Formula  Space group  Functional  Result
CuTaF6  I4/m, no. 87  the RPA on formation and cohesion (on r2SCAN's orbitals)  RPA atomization energy per atom 4.70 eV atom⁻¹; RPA formation energy -2.74 eV atom⁻¹
BeSiAsP  Cc, no. 9  the RPA on formation and cohesion (on r2SCAN's orbitals)  RPA atomization energy per atom 3.85 eV atom⁻¹
ScPtAs  F-43m, no. 216  the RPA on formation and cohesion (on r2SCAN's orbitals)  RPA atomization energy per atom 5.27 eV atom⁻¹
Pd7In5  C2/m, no. 12  the RPA on formation and cohesion (on r2SCAN's orbitals)  RPA atomization energy per atom 3.70 eV atom⁻¹
Li3CoFeS4  P1, no. 1  the RPA on formation and cohesion (on r2SCAN's orbitals)  RPA atomization energy per atom 3.58 eV atom⁻¹
Ag2ZnSiS4  Pc, no. 7  the RPA on formation and cohesion (on r2SCAN's orbitals)  RPA atomization energy per atom 3.37 eV atom⁻¹; RPA formation energy -0.62 eV atom⁻¹
LiZn2ScS4  Pmn21, no. 31  the RPA on formation and cohesion (on r2SCAN's orbitals)  RPA atomization energy per atom 3.70 eV atom⁻¹; RPA formation energy -1.39 eV atom⁻¹